PBEsol on HSE06 geometries run on hafnium(IV) oxide [Pca2₁], fluorine-on-oxygen substitution next to a fluorine-on-oxygen substitution (F_O–F_O), charge -1, spin 1/2, on the O site with 3 Hf at a mean 2.10 Å and the O site with 4 Hf at a mean 2.18 Å, about C1 symmetry, nucleus: Hf with 5 O at 2.10 to 2.21 Å and 2 F at 2.12 to 2.20 Å, 3.44 Å from the atom with the most spin (remark: this charge is never the stable one; the electron may be partly the host's own) finished: net spin on the atom (in its Voronoi cell) = 0.127 electrons